harmonic transition-state theory on RPBE//rev-vdW-DF2 predicts that the reaction Ru(C2H5)Cp(CO)2* → RuCp(CO)2* + C2H5* on Ru(0001) precovered with 5.0 O per nm² (surface cell area 1.59 nm²) (remark: may be too fast, as any rise to the separated fragments isn't counted) has a log10 of the reactive sticking probability at 300 °C, assuming no blocking by the layer of -17.5.
harmonic transition-state theory on optB88-vdW//rev-vdW-DF2 predicts that the reaction MoCp(CO)2(NO)* → Mo(cyclo[CCHCHCHCH])(CO)2(NO)* + H* on Mo(110) precovered with 11.4 H per nm² (surface cell area 1.75 nm²) (remark: the same calculation in rev-vdW-DF2 missed its lab check on clean surfaces' barriers; the barrier may be too high, as the path starts above the reactants' lowest state; may be too fast, as any rise to the separated fragments isn't counted) has a log10 of the reactive sticking probability at 300 °C, assuming no blocking by the layer of 0.0.